Sr2PtH4 (I4/mmm); DFT (PBEsol); static dielectric constant 16.1
Sr2OsO6 (P-3); r2SCAN+D3(BJ); static dielectric constant 24.8